Calculated properties

Crystal & System & Functional & Remark & Result \\
\hline
amorphous SiO$_{2}$ with a surface OH density of 4.1 nm⁻² & band of the bend of CH bonded to two C (the 4th highest in wavenumber of 6 such; 2 modes per cell) at the reacting site after the step O-H* + SiPh(OMe)3 → O-SiPh(OMe)2* + MeOH, A$_{cell}$ = 1.5 nm² & DFT-PBEsol & not checked against measurements; one small patch, and a learned potential made the glass; the product may have lower forms; rough, from few k-points & infrared band strength per cell, summed over the two in-plane axes 3.6 km/mol \\
otherwise H-passivated (110) surface of Si & band of the Si-C stretch of CH3 bonded to Si (mixed with the wag of SiH2 bonded to C and Si; one mode per cell) at the reacting site after the step SiH3CH3(g) → SiH2CH3* + H* (at two bonded surface atoms (bare Si and bare Si)), A$_{cell}$ = 1.3 nm² & r²SCAN+rVV10 & not checked against measurements; this method's intensities are noisy on Si and Ge, and weak ones by twofold or more; the product may have lower forms & surface-normal component of the infrared intensity per cell 22 km/mol \\